First-principles data

1. AlHBr2 adsorbed on Mo(110): detailed balance with unit sticking on rev-vdW-DF2 (remark: this method missed its lab check on binding energies; some starts fell apart, so it may be short-lived) lg(k_des/s⁻¹) at T = 200 °C -13.4, lg(k_des/s⁻¹) at T = 300 °C -8.2, lg(k_des/s⁻¹) at T = 400 °C -4.5
2. NHNH on the (10-11) surface of ruthenium: detailed balance with unit sticking on RPBE//rev-vdW-DF2 (remark: the same calculation in rev-vdW-DF2 missed its lab check on binding energies) lg(k_des/s⁻¹) at T = 200 °C -7.0, lg(k_des/s⁻¹) at T = 300 °C -2.7, lg(k_des/s⁻¹) at T = 400 °C 0.3
3. CO2 surface species on tetragonal MoSi2(110) with Mo and Si in the outermost layer: detailed balance with unit sticking on r2SCAN+rVV10//rev-vdW-DF2 (remark: the same calculation in rev-vdW-DF2 missed its lab check on binding energies) lg(k_des/s⁻¹) at T = 200 °C 5.0, lg(k_des/s⁻¹) at T = 300 °C 7.0, lg(k_des/s⁻¹) at T = 400 °C 8.4